DFT results

* monoclinic ordered In0.2Al0.4Ga0.4P0.6As0.4 (Cm): hybrid DFT (HSE06) alloy formation enthalpy from the Imm2 parent compounds InAl4P3As2 and InGa4P3As2 1.988 meV/atom